[r2SCAN+rVV10] CdGe5K2S12 in P1: mean atomic volume = 24.3 A^3/atom